First-principles data

tetragonal LiKTe₂ in #119
functional: r2SCAN+rVV10
volume per atom: 32.0 A^3/atom